{"compound": "intermetallic Pd2AlGa", "space_group": "P4/mmm, #123", "method": "MS-PBEl", "density of states within about 0.4 eV of the Fermi energy [states/eV per atom]": 0.318}
{"compound": "cobalt digermanide", "space_group": "Cmce, #64", "system": "(100)-plane biaxial strain: +3%", "method": "r²SCAN", "density of states within about 0.4 eV of the Fermi energy [states/eV per atom]": 0.446, "energy relative to the unstrained structure [meV/atom]": 20.54, "average in-plane stress (σxx + σyy)/2 (tensile > 0) [GPa]": 7.260}
{"compound": "intermetallic HfIr2Pt", "space_group": "Cmmm, #65", "method": "TPSS", "density of states within about 0.4 eV of the Fermi energy [states/eV per atom]": 0.501}
{"compound": "TaMoC2", "space_group": "P-6", "system": "on the lattice of TaNbC2", "method": "WC", "density of states within about 0.4 eV of the Fermi energy [states/eV per atom]": 0.408}
{"compound": "TiNbSe (titanium niobium selenide)", "space_group": "P4/nmm, #129", "method": "vdW-DF3-opt2", "density of states within about 0.4 eV of the Fermi energy [states/eV per atom]": 0.681}
{"compound": "rhombohedral antimony", "method": "r²SCAN", "remark": "doubtful", "density of states within about 0.4 eV of the Fermi energy [states/eV per atom]": 0.131}
{"compound": "ZrMo3S6Te2", "space_group": "P3m1, #156", "method": "rVV10", "density of states within about 0.4 eV of the Fermi energy [states/eV per atom]": 0.239, "GH [GPa]": 24.24, "Hill-averaged Young's modulus [GPa]": 62.59, "elastic stiffness c11 [GPa]": 147.6, "elastic stiffness c12 [GPa]": 52.32, "elastic stiffness c13 [GPa]": 13.92}
{"compound": "intermetallic Co3Pt3Ni2", "space_group": "Fmmm, #69", "method": "GGA-PBEsol", "density of states within about 0.4 eV of the Fermi energy [states/eV per atom]": 1.227, "spin polarization near EF [%]": -57.24, "GH [GPa]": 118.3, "Hill-averaged Young's modulus [GPa]": 306.0, "maximum zone-centre vibrational frequency of the computational cell [cm-1]": 269.8, "highest spin moment of any atom [μ_B]": 1.938}
{"compound": "Ba3Ti2Se6 (barium titanium selenide)", "space_group": "I4/mmm, #139", "system": "in the Ba3Ti2S6 lattice", "method": "LDA", "density of states within about 0.4 eV of the Fermi energy [states/eV per atom]": 0.575}
{"compound": "intermetallic PdCd2Ga", "space_group": "Fmmm, #69", "system": "in the PdAu2Ga lattice", "method": "r²SCAN", "density of states within about 0.4 eV of the Fermi energy [states/eV per atom]": 0.307, "maximum zone-centre vibrational frequency of the computational cell [cm-1]": 216.7}
{"compound": "TaNb2Mo2Rh", "space_group": "I4mm", "system": "at 4 GPa", "method": "r²SCAN+SOC", "density of states within about 0.4 eV of the Fermi energy [states/eV per atom]": 0.637}
{"compound": "ZrSi2", "space_group": "P21/m", "method": "LDA", "density of states within about 0.4 eV of the Fermi energy [states/eV per atom]": 0.292}
{"compound": "MgRuO4 (magnesium ruthenium oxide)", "space_group": "Pnc2, #30", "system": "(001)-plane biaxial strain: +0.8%", "method": "GGA-PBEsol", "density of states within about 0.4 eV of the Fermi energy [states/eV per atom]": 0.624, "energy relative to the unstrained structure [meV/atom]": 0.986, "average in-plane stress (σxx + σyy)/2 (tensile > 0) [GPa]": 1.833}
{"compound": "MoAlSb (molybdenum aluminum antimonide)", "space_group": "I4mm, #107", "method": "vdW-DF", "density of states within about 0.4 eV of the Fermi energy [states/eV per atom]": 0.214}
{"compound": "Al3Bi2SbO6", "space_group": "C2/m, #12", "method": "TM", "density of states within about 0.4 eV of the Fermi energy [states/eV per atom]": 0.147, "mixing enthalpy with respect to C2/m AlBiO2 and C2/m AlSbO2 [meV/atom]": -0.380}
{"compound": "HfNb2Mo3N6 (hafnium niobium molybdenum nitride)", "space_group": "P312, #149", "method": "r²SCAN-L", "density of states within about 0.4 eV of the Fermi energy [states/eV per atom]": 0.388}
{"compound": "HfTa3Ti6Ir2", "space_group": "R3m", "method": "r²SCAN+rVV10", "density of states within about 0.4 eV of the Fermi energy [states/eV per atom]": 0.847}
{"compound": "HfNb2Ti3N6 (hafnium niobium titanium nitride)", "space_group": "P312, #149", "method": "HSE06", "density of states within about 0.4 eV of the Fermi energy [states/eV per atom]": 0.403}
{"compound": "MgAgAs-type ErPdSb", "method": "r²SCAN", "remark": "doubtful", "density of states within about 0.4 eV of the Fermi energy [states/eV per atom]": 1.441, "spin polarization near EF [%]": -94.09}
{"compound": "Nb3Ru", "space_group": "P4/mmm", "method": "LDA", "density of states within about 0.4 eV of the Fermi energy [states/eV per atom]": 0.724}
{"compound": "Ge5C", "space_group": "P21, #4", "system": "+1.5% uniaxial strain parallel to [010]", "method": "HISS", "remark": "doubtful: it relaxed to a cell whose proportions differ from the given one's by over 8%", "density of states within about 0.4 eV of the Fermi energy [states/eV per atom]": 0.049, "energy relative to the unstrained structure [meV/atom]": 1.118, "tension-positive uniaxial stress [GPa]": 1.458}
{"compound": "TaTiHfNb3Si4", "space_group": "Pm, #6", "method": "r²SCAN+D3(BJ)", "density of states within about 0.4 eV of the Fermi energy [states/eV per atom]": 0.338, "mixing enthalpy with respect to P4/m TaTiNb4Si4 and P4/m TaTiHf4Si4 [meV/atom]": -11.51}
{"compound": "Mg3CdB8", "space_group": "P6/mmm", "method": "vdW-DF-cx", "density of states within about 0.4 eV of the Fermi energy [states/eV per atom]": 0.214}
{"compound": "Sr2PdPtGe6", "space_group": "Amm2", "method": "AM05", "density of states within about 0.4 eV of the Fermi energy [states/eV per atom]": 0.324}